crystal & system & method & remark & result \\
\hline
splitting of surface-bound SiH$_{3}$F into surface-bound SiH$_{3}$ and one fluorine adatom on the nickel/silicon-terminated (010) face of NiSi (b the shortest axis, c the longest) & - & r2SCAN+rVV10//rev-vdW-DF2 & the same calculation in rev-vdW-DF2 missed its lab check & energy barrier for the surface reaction from the adsorbed initial state 0.64 eV; E$_{TS}$ relative to the gas-phase reactant -0.47 eV \\
SiH$_{3}$CH$_{3}$(a) → SiH$_{2}$CH$_{3}$(a) + H(a) on Si-terminated TaSi$_{2}$(10$\bar{1}$2) predosed to a coverage of 9.2 Cl atoms/nm² & simulation cell of 1.53 nm² in the surface plane & r2SCAN+rVV10//rev-vdW-DF2 & the same calculation in rev-vdW-DF2 missed its lab check on clean surfaces' barriers; the surface itself rearranges; the layer has a lower arrangement that the search missed; the layer rearranges into a higher form than its reference, and a lower one may exist; may include a further rebuilding of the surface; the layer is metastable & energy barrier for the surface reaction from the adsorbed initial state 1.00 eV \\
cyclo[CH(SiI$_{2}$)CHCHCHCH]* → (Cp)* + SiI$_{2}$* on the Sc/Si-terminated ScSi(010) surface (axes c < a < b) & - & optB88-vdW//rev-vdW-DF2 & the same calculation in rev-vdW-DF2 missed its lab check; a reactant or product has no intact minimum; further bonds break past the saddle & energy barrier for the surface reaction from the adsorbed initial state 0.48 eV \\
H$_{2}$O* → OH* + H* on Hf/N-terminated HfN(100) & - & rev-vdW-DF2 & this method missed its lab check & energy barrier for the surface reaction from the adsorbed initial state 0.36 eV; E$_{TS}$ relative to the gas-phase reactant -0.42 eV \\